Calculated properties

Compound & Case & Theory & Remark & ¹⁷⁷Hf Fermi contact hyperfine interaction [MHz] & ¹⁷⁷Hf anisotropic hyperfine parameter b (A∥ = a + 2b) [MHz] \\
\hline
monoclinic HfO$_{2}$ & defect pair of S incorporated on the O sublattice and In incorporated on the Hf sublattice, charge 0, spin 1/2, on the O site with 3 Hf at a mean 2.08 Å, about C1 symmetry, nucleus: Hf with 7 O at 2.07 to 2.24 Å and 1 S at 2.82 Å, 2.82 Å from the atom with the most spin & PBEsol on HSE06 geometries & this charge is never the stable one; the isotropic part lacks core polarization & -10.2 & 0.26 \\